Calculated properties

According to r²SCAN shifted to the HSE06 gap, ErAgW2O8 (erbium silver tungsten oxide) (C2/m, monoclinic) (remark: 4f levels left out) has an optical absorption edge at 1 μm⁻¹ (direct transitions only) of 4.75 eV, a calculated energy difference ΔE (absorption onset minus band gap) of 0.25 eV, an optical absorption edge at 10 μm⁻¹ (direct transitions only) of 5.01 eV, an optical absorption coefficient for vertical transitions at a wavelength of 589 nm of 0.00 per μm and an ideal solar cell efficiency for a 0.5 μm thick absorber with direct absorption only of 0.0 %.
At the DFT-r2SCAN level, Hf4ZnP (hafnium zinc phosphide) (I422, tetragonal) shows an imaginary part of the interband dielectric function at 0.5 eV of 80, an imaginary part of the interband dielectric function at 0.75 eV of 39, an imaginary part of the interband dielectric function at 1 eV of 29, an imaginary part of the interband dielectric function at 1.25 eV of 26, an imaginary part of the interband dielectric function at 1.5 eV of 19 and an imaginary part of the interband dielectric function at 2 eV of 14.
According to r²SCAN+rVV10, CrSbS4 (C2/m, monoclinic) has an electron effective mass parallel to the layers of 1.3 m₀, a density of states effective mass for electrons of 3.2 m₀, a 300 K effective density of conduction-band states NC of 1.4e+20 cm⁻³, an energy separation to the next conduction band of the same spin of 0.72 eV, a hole effective mass mp* of 1.1 m₀ and an effective mass of holes within the layers of 3.3 m₀.
At the DFT-r2SCAN level, Ga2Se2S (Cc) shows a volume of 24.4 Å³/atom.
According to DFT-r2SCAN, LiInAs (lithium indium arsenide) (P-3m1, trigonal) has a formation energy of -0.57 eV atom⁻¹.
At the DFT-r2SCAN level, Hf3FeN (hafnium iron nitride) (Cmcm, orthorhombic) shows an average Bader volume per Hf atom of 14.9 Å3, an average Bader volume per Fe atom of 21.3 Å3 and an average Bader volume per N atom of 12.0 Å3.
At the DFT-r2SCAN level, LaPdBeN (P4/nmm) shows an absorption cross section per particle volume (C_abs/V) for a small sphere immersed in water, 400 to 700 nm of 18 μm²/μm³ and an absorption cross section per particle volume (C_abs/V) for a small sphere immersed in water, 700 to 1350 nm of 13 μm²/μm³.
At the r²SCAN+rVV10 level, TlCdRhCl6 (thallium cadmium rhodium chloride) (P312, trigonal) shows a m* of holes parallel to the (001) plane of 4.0 m₀ and an effective hole mass along the crystallographic c axis of 1.5 m₀.